Calculated properties

compound & symmetry & method & remark & transverse speed of sound in a polycrystal [km/s] & elastic Debye temperature [K] \\
\hline
B4AsN3 & P-43m & GGA-PBEsol & - & 7.392 & 1226 \\
Si3C & Imm2 & PET-OMat-S (machine-learned potential) & - & 5.395 & 722.4 \\
LuThAl6 & P-6m2 & MACE-MPA-0 (machine-learned potential) & - & 2.466 & 301.5 \\
ordered Sn0.25Si0.25Ge0.5O2 & No. 44 & rigid-ion Morse (force field) & - & 3.550 & 557.4 \\
potassium aurate (KAuO2) & No. 14 & GGA-PBEsol & - & 1.855 & 245.9 \\
TiNb2C3 & Immm & SevenNet-0 (machine-learned potential) & - & 4.405 & 658.1 \\
ordered Al0.75Ga0.25Sb & No. 215 & r2SCAN meta-GGA & - & 2.707 & 290.5 \\
InGaS3 & No. 161 & DFT-LDA & - & 2.289 & 285.6 \\
Ta2NbW5C2N6 & I4mm & PET-OMAD-S (machine-learned potential) & doubtful: it relaxed to a cell whose proportions differ from the given one's by over 8% & 2.810 & 428.2 \\
Ta4SiC3 & Pm-3m & GGA-PBE & - & 3.486 & 494.3 \\
Be6TeS5 & Cm & PET-MAD-S 1.6 (machine-learned potential) & - & 4.487 & 592.1 \\
ordered Hf0.5Ti2.5CrN4 & No. 139 & PET-OMat-S (machine-learned potential) & not the ground state & 4.476 & 693.6 \\
ordered CdTe0.5Se0.5 & No. 115 & bond-order (force field) & - & 1.792 & 190.8 \\
Fe3NiSb7As & No. 6 & PET-OMat-S (machine-learned potential) & - & 2.486 & 302.8 \\
Ti2GeO6 & No. 5 & MACE-MPA-0 (machine-learned potential) & - & 2.519 & 313.5 \\
SnGeSi2O8 & P1 & SevenNet-l3i5+D3(BJ) (machine-learned potential) & - & 2.269 & 293.7 \\
Al4Ta3NbO16 & Immm & MACE-MPA-0 (machine-learned potential) & - & 4.090 & 616.1 \\
Ca8BiSb3O2 & Amm2 & SevenNet-0 (machine-learned potential) & - & 2.303 & 257.1 \\
MgCdHgTe3 & No. 21 & PET-MAD-S 1.6+D3(BJ) (machine-learned potential) & - & 1.384 & 143.3 \\
ordered Na3BSe2.5S0.5 & No. 1 & PET-OMat-S (machine-learned potential) & - & 1.873 & 213.9 \\
ordered LiZnAs0.75P0.25 & No. 215 & PET-OMat-S (machine-learned potential) & - & 3.371 & 428.8 \\
Li4Ta3NbO12 & R3 & MACE-MPA-0 (machine-learned potential) & - & 3.420 & 508.1 \\
ZrTiNb2B8 & Cmmm & PET-OMat-S (machine-learned potential) & - & 5.970 & 926.1 \\
YScTa2O8 & No. 3 & GGA-PBEsol & - & 2.641 & 384.5 \\